cubic CdLa3O (Pm-3m), ε_[110] = +1%, uniaxial
functional: r2SCAN+D3(BJ)
remark: doubtful
density of states N(E) averaged over approximately E_F ± 0.2 eV: 0.612 states/eV per atom

rhombohedral BaSrAuGa (R3m), at the lattice parameters of BaSrIrGa
functional: LDA
density of states N(E) averaged over approximately E_F ± 0.2 eV: 0.891 states/eV per atom
avg. Fermi velocity v_F: 2.863 10⁵ m/s

tetragonal BaPdAlSi2 (I-4m2), at the lattice parameters of CaPdAlSi2
functional: LDA
density of states N(E) averaged over approximately E_F ± 0.2 eV: 0.231 states/eV per atom

cubic TaNi5 (F-43m), ε_[111] = +1.2%, uniaxial
functional: MVS
density of states N(E) averaged over approximately E_F ± 0.2 eV: 0.762 states/eV per atom

L1₁-ordered PtCu, +1.5% biaxial strain parallel to (11-20)
functional: LDA
density of states N(E) averaged over approximately E_F ± 0.2 eV: 0.441 states/eV per atom
avg. Fermi velocity v_F: 7.281 10⁵ m/s

Mo4Cu (I4/m)
functional: r2SCAN
density of states N(E) averaged over approximately E_F ± 0.2 eV: 0.808 states/eV per atom
Drude plasma energy ħω_p averaged over directions: 4.907 eV
intraband plasma frequency ω_p (E ∥ ab): 4.588 eV
ħω_p,c: 5.490 eV
direction-averaged ρλ: 9.075 10⁻¹⁶ Ω m²
product of resistivity and electron mean free path in the ab plane: 10.20 10⁻¹⁶ Ω m²

tetragonal MgY2Au (P4/mmm)
functional: PBEsol
density of states N(E) averaged over approximately E_F ± 0.2 eV: 0.847 states/eV per atom
avg. Fermi velocity v_F: 3.317 10⁵ m/s
Hill-averaged shear modulus G_H: 28.43 GPa
Hill-averaged Young's modulus: 73.53 GPa
single-crystal elastic constant C11: 96.70 GPa
single-crystal elastic constant C12: 57.89 GPa

tetragonal SrRhGa6 (P4/mmm)
functional: r2SCAN+SOC
density of states N(E) averaged over approximately E_F ± 0.2 eV: 0.305 states/eV per atom

Fe5Sn (P-3m1)
functional: HSE06
density of states N(E) averaged over approximately E_F ± 0.2 eV: 0.232 states/eV per atom
near-E_F spin polarization: 6.49 %
maximum spin magnetic moment on a single atom: 3.092 Bohr magnetons

orthorhombic TaMo2N3 (Amm2)
functional: vdW-DF2
density of states N(E) averaged over approximately E_F ± 0.2 eV: 0.604 states/eV per atom

rhombohedral La2NiAg (R3m)
functional: PBEsol
density of states N(E) averaged over approximately E_F ± 0.2 eV: 0.787 states/eV per atom
avg. Fermi velocity v_F: 3.092 10⁵ m/s
Hill-averaged shear modulus G_H: 10.29 GPa
Hill-averaged Young's modulus: 28.99 GPa
single-crystal elastic constant C11: 59.10 GPa
single-crystal elastic constant C12: 50.23 GPa

LaScS2 (R3m)
functional: PBEsol
density of states N(E) averaged over approximately E_F ± 0.2 eV: 0.361 states/eV per atom
Hill-averaged shear modulus G_H: 53.31 GPa
Hill-averaged Young's modulus: 134.2 GPa
single-crystal elastic constant C11: 143.8 GPa
single-crystal elastic constant C12: 49.80 GPa
single-crystal elastic constant C13: 72.75 GPa